Computed values

compound; symmetry; system; method; density of states within about 0.2 eV of the Fermi level [states/eV per atom]
fcc palladium; -; (111) slab, d_slab = 13.4 Å; revPBE; 2.225
MoSiC2; P3m1; (11-20) surface, 6.2 Å film; vdW-DF; 0.364
δ-titanium nitride; -; (110) slab, d_slab = 7.5 Å; PBEsol; 0.490
3C-silver; -; (111) slab, d_slab = 9.6 Å; PBE; 0.299